Simulation summary

Ir₄AgCu in Amm2, orthorhombic, +1.2% uniaxial strain along [010]
functional: vdW-DF2
N(E) within ~0.2 eV of EF: 1.274 states/eV per atom

PdPb₄ in Ccce, orthorhombic
functional: MS-PBEl
remark: doubtful
N(E) within ~0.2 eV of EF: 0.374 states/eV per atom

SrCuS₂ in Cmcm, orthorhombic
functional: WC
N(E) within ~0.2 eV of EF: 0.147 states/eV per atom

Fe3Mo in Pm-3n
functional: r2SCAN
remark: doubtful
N(E) within ~0.2 eV of EF: 0.249 states/eV per atom
spin polarization near the Fermi level: -60.21 %
Voigt–Reuss–Hill shear modulus: 92.72 GPa
Young's modulus (Voigt–Reuss–Hill average): 240.7 GPa
elastic constant C11: 425.9 GPa
elastic constant C12: 85.29 GPa